Simulation summary

Task: estimate the r2SCAN+rVV10 result for SiH2(NEt2)2 adsorbed on fluorinated rutile SnO2(110), with 4.7 terminal F and 4.7 bridging F per nm² (coverage 0.58 per nm², intact) (remark: the gap nearly closes, so it's sensitive to the cell and method; at best metastable, as a reacted form is lower in r2SCAN+rVV10).
Answer: minimum nonbonded H(ads)···F(surf) distance 2.27 Å, largest change in d(Si–N) from the free to the adsorbed molecule 0.042 Å, largest change in d(Si–H) from the free to the adsorbed molecule -0.016 Å and largest change in carbon-carbon bond length on adsorption -0.013 Å